| Compound | Theory | Remark | Result |
|---|---|---|---|
| isolated Co adatom on Re(0001) at an A step (square microfacet) | transition-state theory on r2SCAN+rVV10 | this method missed its lab check on barriers; functionals disagree on its spin; the prefactor is assumed, and may be tenfold off | interlayer mass-transport rate per path, exchange mechanism, downward, at 25 °C 1400 s⁻¹; interlayer mass-transport rate per path, exchange mechanism, downward, at 100 °C 110000 s⁻¹; interlayer mass-transport rate per path, exchange mechanism, downward, at 250 °C 1.5e+07 s⁻¹; interlayer mass-transport rate per path, exchange mechanism, downward, at 400 °C 2.2e+08 s⁻¹ |
| isolated Ir adatom on Hf(0001) at an A step (square microfacet) | transition-state theory on PBEsol | the same calculation in r2SCAN+rVV10 missed its lab check on barriers; the prefactor is assumed, and may be tenfold off | interlayer mass-transport rate per path, exchange mechanism, downward, at 25 °C 680 s⁻¹; interlayer mass-transport rate per path, exchange mechanism, downward, at 100 °C 58000 s⁻¹; interlayer mass-transport rate per path, exchange mechanism, downward, at 250 °C 9.2e+06 s⁻¹; interlayer mass-transport rate per path, exchange mechanism, downward, at 400 °C 1.5e+08 s⁻¹ |
| isolated Pt adatom on Ag(111) at an A step (square microfacet) | transition-state theory on PBEsol with r2SCAN+rVV10's prefactor | the same calculation in r2SCAN+rVV10 missed its lab check on barriers; the adatom is metastable, as it's lower once it enters or rearranges the surface; the prefactor is assumed, and may be tenfold off; only a scale, as the barrier is under 3 kT | interlayer mass-transport rate per path, exchange mechanism, downward, at 250 °C 1.2e+11 s⁻¹; interlayer mass-transport rate per path, exchange mechanism, downward, at 400 °C 2.1e+11 s⁻¹ |